DFT results

At the a mean-field microkinetic model on optB88-vdW//rev-vdW-DF2 (worse than guessing on published processes) level, thermal ALD of Rh on Rh(111) from Rh(cod)Cp, then H2O2 (doses: 10 Pa for 2 s then 100 Pa for 10 s, with 5 s purges, cod: 1,5-cyclooctadiene) (remark: this model missed its lab check; the model has no sink for the precursor's carbon, so any that stays limits growth; no growth of Rh, with solid C favoured; that may be false, as this functional puts deposition too far uphill) shows a net Rh growth per cycle (100 °C) of 0.00 atoms/nm².
At the r2SCAN+rVV10 level, a 3-atom nickel nucleus on the surface of monolayer WSe₂ (lowest-energy 3D or upright configuration) shows a shortest Ni-Ni distance within the cluster of 2.30 Å, a shortest distance to a surface Se atom of 2.20 Å, a net Bader charge on the cluster of 0.34 e, a net Hirshfeld spin moment on the cluster of 1.9 μB and an adhesion energy against the free cluster frozen in this shape (positive if bound) of 3.72 eV.
According to RPBE-D3//r2SCAN+rVV10, XeF₂ on amorphous SiO₂ with 4.1 OH/nm² (coverage 0.69 per nm², reacted: split into XeF (on O) and F (on Si), 1 Xe-F bond opened) (remark: the same calculation in r2SCAN+rVV10 missed its lab check; one small patch, and a learned potential made the glass; the surface is metastable, as it has a lower form; other products may be lower) has a reactive adsorption energy from the gas (negative if exothermic) of -0.97 eV.
At the r2SCAN+rVV10 level, the reaction GaCl3(g) + H* → GaCl2* + HCl(g) (exchange with a surface group; the two bonds swap partners) at a surface Si atom on Si(001)-2x1:H (surface supercell of 2.36 nm²) shows a length of the new Ga-Si bond in the product of 2.36 Å.
At the TASK level, oxygen vacancy with incorporated hydrogen near the interface between amorphous HfO₂ and the amorphous InGaZn₄O₇ beneath it (depth in a-HfO₂ = 0.2 Å, relative to interface 1) (remark: one site in one model; shallow levels aren't counted; the passivant doesn't stay bonded at the defect; includes a wider rearrangement of the stack) shows a stable charge across the gap of amorphous InGaZn4O7 of 3 e.
At the one-shot HSE06 on r2SCAN+rVV10 orbitals and geometries level, a free-standing (100) nanosheet of β-Ga₂O₃ (C2/m) containing 6 layers of cations (indexed on a 12.2 × 3.0 × 5.8 Å cell, 2×1 cell, with 1 × (3 O replaced by 2 N) on each face per 35 Å² cell) (remark: this method missed its lab check; the k-mesh can miss a band edge) shows an ionisation energy (from the bulk band edge, mean of both faces) of 8.93 eV.
According to r2SCAN, a Ga atom (bonded to 4 O; 2.41 Å from the defect) at interstitial H (charge -1; as a hydroxyl; nearest metals Ga at 2.4 Å, Zn at 2.5 Å, Ga at 2.6 Å, Zn at 2.6 Å and Zn at 3.0 Å) in low-density non-crystalline InGaZnO₄ (mass density 5.24 g/cm³) (remark: not checked against measurements; a learned potential made the glass; metals trap two of the electrons, and in HSE06 such forms are almost never as stable as charge +1; includes a lasting rearrangement of the glass; without the cell's charged background, about 0.2 eV higher per unit of positive charge; with the core hole its sign may differ) has an initial-state Ga 1s binding-energy shift (relative to its element's mean in the defect-free film) of 0.11 eV and an initial-state Ga 1s binding-energy shift (relative to the same atom without the defect) of 0.19 eV.
According to PBEsol ΔSCF on r2SCAN+rVV10 geometries, a surface Ir atom (bonded to 9 Ir, and to Ru of the adsorbate; level with the adsorbate-free surface's top heavy atom) beside intact adsorbed RuCp2 on uncovered (111) face of iridium (areal coverage of 0.98 per square nanometer) (remark: its lab check passed, but had no case like this; partly dissociated, with a bond stretched by over 18%; at best metastable, as a reacted form is lower) has a core-level Ir 4f7/2 binding energy (from the Fermi level, calibrated to one measured line) of 60.42 eV and a core-level Ir 4f7/2 binding-energy shift (relative to the substrate's own line) of -0.39 eV.
At the ωB97M-V//ωB97X-D3(BJ) level, the gas-phase unimolecular decomposition of the SiFClI₂ cation to SiClI₂ + F⁺ (remark: not checked against measurements) shows a dissociation energy at 0 K of 14.14 eV.
According to HSE06 + Boltzmann transport with a constant mean free path, B2 NiAl in Pm-3m (r2SCAN structure) (remark: the same calculation in r2SCAN missed its lab check) has an ordinary weak-field Hall coefficient at 295 K (negative if electron-like) of 0.578 ×10⁻¹⁰ m³/C.
At the HSE06 ΔSCF on r2SCAN+rVV10 geometries level, a surface Hf atom (bonded to 6 O, and to N of the adsorbate; 1.5 Å below the adsorbate-free surface's top heavy atom) beside intact adsorbed HfCp(NMe2)3 on hydroxylated m-HfO₂(1̄11) with terminal and bridging OH coverages of 2.3 and 2.3 nm⁻² (areal coverage of 0.76 per square nanometer) (remark: its lab check passed, but had no case like this; its calibration, in a metal, may not carry over; less sure for a transition metal in a compound) shows a core-level Hf 4f7/2 binding energy (from the vacuum level of the adsorbate-free surface, calibrated to one measured line) of 21.46 eV.
According to PBEsol, the band of the symmetric Si-C stretch of CH3 bonded to Si (one mode per cell) at the reacting site after the step O-H* + SiMe3(NMe2) → O-SiMe3* + HNMe2 on (0001) facet of hexagonal wurtzite ZnO hydroxylated to 5.6 bridging OH sites per nm² (simulation cell of 1.1 nm²) (remark: such values missed their lab check in r2SCAN+rVV10; the slab has an unscreened polarization field; the product may have lower forms) has a harmonic wavenumber of 593 cm-1.
At the r2SCAN-D4//rev-vdW-DF2 level, solid Zr(C4H14NSi2)(OiPr)(C5H5)2 (C4H14NSi2 has SMILES C[SiH](C)[N-][SiH](C)C) (ordered model of a disordered molecular solid, P21/c symmetry, primitive-cell Z = 4) (remark: the same calculation in rev-vdW-DF2 missed its lab check on differences between like compounds) shows a static sublimation energy (no vibrations) of 105.0 kJ/mol, a sublimation enthalpy at 298 K (estimated as the static energy minus 2RT) of 100.1 kJ/mol and a D4 dispersion part of the static sublimation energy of 74.5 kJ/mol.
According to HSE06 on r2SCAN+rVV10 geometries, rock salt GaN with Ca on 4.17% of the cation sites and Zr on 4.17% of the cation sites (stress-free, one quasi-random Ga44Ca2Zr2N48 cell) (remark: this method missed its lab check) has a calculated band gap (counting any defect levels) of 1.92 eV.
According to a collision-limit estimate on PBE0-D3(BJ), the gas-phase reaction Mo(NtBu)2H2 → Mo(NtBu)2H + H (remark: not checked against measurements) has a log10 of an upper bound on the high-pressure rate constant in s⁻¹ (200 °C) of -15.2, a log10 of an upper bound on the high-pressure rate constant in s⁻¹ (300 °C) of -9.6 and a log10 of an upper bound on the high-pressure rate constant in s⁻¹ (400 °C) of -5.6.
At the r2SCAN level, P42/nmc tetragonal ZrO₂, Lu on 6.25% of cation sites, compensating O vacancies on 1.56% of O sites (cell and ions relaxed to zero stress, single Zr₃₀Lu₂O₆₃ SQS cell) (remark: the same calculation in r2SCAN+rVV10 missed its lab check) shows a mean static permittivity (at fixed strain) of 46.5, a lowest principal static permittivity (at fixed strain) of 20.2, a middle principal static permittivity (at fixed strain) of 58.0 and a highest principal static permittivity (at fixed strain) of 61.2.
According to r2SCAN, B on Ga's site next to B on Ga's site in wurtzite GaN in P63mc (in its lowest form at each charge) (remark: the pair may not be bound; not checked against measurements) has a lowest principal value of the elastic dipole (positive if it expands the crystal) (charge 0) of -32.4 eV, a middle principal value of the elastic dipole (positive if it expands the crystal) (charge 0) of -31.8 eV and a highest principal value of the elastic dipole (positive if it expands the crystal) (charge 0) of -30.5 eV.
According to r2SCAN, a Zn atom (bonded to 4 O; 3.87 Å from the defect) at an O vacancy (charge 0; the missing O was bonded to 1 In, 2 Ga and 1 Zn; nearest metals Ga at 1.7 Å, Ga at 1.7 Å, Zn at 1.8 Å, In at 2.7 Å and Ga at 3.2 Å) in amorphous In-Ga-Zn oxide (In:Ga:Zn = 1:3:6) (remark: not checked against measurements; a learned potential made the glass; with the core hole its sign may differ) has an initial-state Zn 1s binding-energy shift (relative to its element's mean in the defect-free film) of 0.38 eV and an initial-state Zn 1s binding-energy shift (relative to the same atom without the defect) of 0.00 eV.
At the DLPNO-CCSD(T)/CBS//B3LYP-D4 plus ωB97M-V/SMD solvation with no outer waters and a literature proton hydration energy level, [SbCl₂(OH)(H₂O)](aq) + H⁺(aq) + Cl⁻(aq) = [SbCl₃(H₂O)](aq) + H₂O (remark: not checked against measurements, and ωB97M-V/SMD's mean absolute error on binding constants is 8.1 log units) shows a log10 of the equilibrium constant at 25 °C of 7.7.
According to r2SCAN+rVV10, tetragonal (P42/nmc) ZrO2 with In on 3.12% of the cation sites and Nb on 3.12% of the cation sites (stress-free, one quasi-random Zr30InNbO64 cell) (remark: not checked against measurements) has a Hill bulk modulus of 192 GPa and a Hill shear modulus of 71 GPa.
According to rev-vdW-DF2, the surface reaction MoO(OH)_ads → MoO₂_ads + H_ads on tetragonal MoSi₂(110) terminated by both Mo and Si atoms (remark: this method missed its lab check) has an activation barrier from the adsorbed reactant of 0.87 eV.
At the PBE0-D3(BJ)//ωB97X-D3(BJ) level, the removal of one bromine atom from an isolated SeOBr₂ molecule to leave SeOBr (remark: not checked against measurements) shows a bond dissociation energy at 0 K of 1.72 eV.
At the CCSD(T)//ωB97X-D3(BJ) level, the gas-phase dissociative electron attachment e⁻ + BCpCl2 → BCl2 + Cp⁻ (remark: not checked against measurements) shows a thermochemical threshold energy at 0 K of 1.88 eV.
According to ωB97M-V/SMD//B3LYP-D4, the reaction CH₃C(O)OOH + Ge(OH)₂(GeH₃)₂ → CH₃COOH + Ge(OH)₂(GeH₃)(OGeH₃) in aqueous solution (1 mol dm⁻³ in pure water, undissociated forms, no explicit solvent) (remark: checked against only a few measurements) has a Gibbs energy of reaction at 25 °C of -381.5 kJ/mol and an electronic energy of reaction of -385.6 kJ/mol.